crystal; case; functional; remark; result
perfect crystal of fluorite NiSi2; uniaxial tensile strain perpendicular to (113) at 0 K, no Poisson contraction or shear, minimal cell precluding slip, positive in tension; RPBE; -; "normal stress σn (ε = 0%) -0.1 GPa; normal stress σn (ε = 3%) 5.4 GPa; normal stress σn (ε = 6%) 9.8 GPa; normal stress σn (ε = 9%) 13.2 GPa; normal stress σn (ε = 12%) 16.0 GPa; normal stress σn (ε = 15%) 18.2 GPa"
the Σ11 (332)[1-10] symmetric tilt grain boundary in bcc Mo; pulled along its normal at 0 K with the lateral lattice held, 38-site bicrystal 4.5 Å across at its narrowest with boundaries 13 Å apart, 450 eV cutoff, strain counted from the clean bicrystal's length, tension positive; DFT (r2SCAN); -; "normal stress σn (ε = 0%) -0.4 GPa; normal stress σn (ε = 3%) 9.2 GPa; normal stress σn (ε = 6%) 16.7 GPa; normal stress σn (ε = 9%) 22.4 GPa; normal stress σn (ε = 12%) 26.1 GPa; normal stress σn (ε = 13.5%) 27.1 GPa"
perfect body-centred cubic W; uniaxial tensile strain perpendicular to (112) at 0 K, no Poisson contraction or shear, minimal cell precluding slip, positive in tension; RPBE; -; "normal stress σn (ε = 18%) 42.1 GPa; normal stress σn (ε = 21%) 44.0 GPa; normal stress σn (ε = 24%) 45.3 GPa; normal stress σn (ε = 27%) 46.1 GPa; normal stress σn (ε = 30%) 46.5 GPa; normal stress σn (ε = 33%) 46.7 GPa"
perfect face-centred cubic Cu; uniaxial tensile strain perpendicular to (513) at 0 K, no Poisson contraction or shear, minimal cell precluding slip, positive in tension; RPBE; -; "normal stress σn (ε = 18%) 15.6 GPa; normal stress σn (ε = 21%) 16.3 GPa; normal stress σn (ε = 24%) 16.8 GPa; normal stress σn (ε = 27%) 16.9 GPa; normal stress σn (ε = 30%) 16.9 GPa; normal stress σn (ε = 30.75%) 16.9 GPa"
Zr substituting for Ni at the Σ9 (221)[1-10] symmetric tilt grain boundary in CsCl-type NiAl; one Zr atom per 0.25 nm² of boundary, pulled along its normal at 0 K with the lateral lattice held, 56-site bicrystal 4.0 Å across at its narrowest with boundaries 14 Å apart, strain counted from the clean bicrystal's length, tension positive; RPBE; "a lower structure of the boundary may exist; not fully relaxed; a rearranged structure's, as it has already given way in part"; normal stress σn (ε = 27%) 10.7 GPa